Computed values

cubic spinel ZnGa2O4 was studied in r2SCAN meta-GGA, where its magnetic moment equals 0.0 μB per atom.

KCu5Si3 (space group No. 63) was studied in r2SCAN meta-GGA, where its magnetic moment equals 0.0 μB per atom.

Within r2SCAN meta-GGA, CuMo2N3 (space group No. 187) is found to have a magnetic moment of 0.0 μB per atom.

Hf5N6 (space group C2/m) was studied in r2SCAN meta-GGA, where its magnetic moment equals 0.0 μB per atom.

CuNb8Si2S16F6 (space group No. 164) was studied in vdW-DF3-opt2, where its magnetic moment equals 0.0 μB per atom.

Sr2MgSbO5F (space group No. 7) was studied in r2SCAN meta-GGA, where its magnetic moment equals 0.0 μB per atom.

MgSc2Nb4S3 (space group No. 139) was studied in r²SCAN+rVV10, where its magnetic moment equals 0.0 μB per atom.

Within r2SCAN meta-GGA, Ag4Zn3 (space group No. 139) is found to have a magnetic moment of 0.0 μB per atom.

Ti2Co5Al (space group No. 141) was studied in r2SCAN meta-GGA, where its magnetic moment equals 0.8 μB per atom.

Within HSE06 hybrid DFT, BiIn15Mo8O48 (space group Cmm2) is found to have a magnetic moment of 0.0 μB per atom.

K5As4 (space group No. 2) was studied in r²SCAN+rVV10 (remark: the magnetic order is undecided), where its magnetic moment equals 0.0 μB per atom.

NiTi13Ge2O32 (space group No. 71) was studied in r²SCAN+U, where its magnetic moment equals 0.0 μB per atom.

Fe3Co4Al (space group No. 123) was studied in r2SCAN meta-GGA, where its magnetic moment equals 1.9 μB per atom.

half-Heusler ThNiSn was studied in r²SCANh, where its magnetic moment equals 0.0 μB per atom.

Within r2SCAN meta-GGA, Tc5CoIr2 (space group No. 38) is found to have a magnetic moment of 0.0 μB per atom.

Within r2SCAN meta-GGA, W2AlB2 (space group No. 119) is found to have a magnetic moment of 0.0 μB per atom.

CsLiGa2Te2Se2 (space group No. 119) was studied in r²SCAN+rVV10, where its magnetic moment equals 0.0 μB per atom.

Within r2SCAN meta-GGA, K2Li2TlHg2VS8 (space group No. 16) is found to have a magnetic moment of 0.0 μB per atom.

Within DFT-LDA, La2NiP (space group No. 63) is found to have a magnetic moment of 0.0 μB per atom.

Within r2SCAN meta-GGA, Bi3GeVMoO12 (space group No. 43) is found to have a magnetic moment of 0.0 μB per atom.

Within r²SCAN+U, Mg8Ni15PdO24 (space group No. 35) is found to have a magnetic moment of 0.0 μB per atom.

Within HSE06 hybrid DFT, CuZnBeSi4BN8 (space group No. 31) is found to have a magnetic moment of 0.0 μB per atom.

Within r²SCANh, LiBa3LaSi2N6 (space group No. 9) is found to have a magnetic moment of 0.0 μB per atom.

Within r²SCAN+rVV10, Hg3Te2F2 (space group I213) is found to have a magnetic moment of 0.0 μB per atom.

Mg2PtO4 (space group No. 74) was studied in r2SCAN meta-GGA, where its magnetic moment equals 0.0 μB per atom.

Hf7TiO16 (space group No. 2) was studied in r2SCAN meta-GGA, where its magnetic moment equals 0.0 μB per atom.

Within r2SCAN meta-GGA, Al2MoO6 (space group No. 136) is found to have a magnetic moment of 0.0 μB per atom.

Sc2GeAs (space group No. 166) was studied in r2SCAN meta-GGA, where its magnetic moment equals 0.0 μB per atom.

Zn6PdO8 (space group No. 225) was studied in HSE06 hybrid DFT, where its magnetic moment equals 0.0 μB per atom.

YTe3 (space group No. 63) was studied in r²SCAN+D4, where its magnetic moment equals 0.0 μB per atom.

Ac4C9 (space group No. 220) was studied in r2SCAN meta-GGA, where its magnetic moment equals 0.0 μB per atom.

Within HSEsol, Cs16Ag7Bi8RhCl48 (space group Fm-3m) (remark: the magnetic order is undecided) is found to have a magnetic moment of 0.0 μB per atom.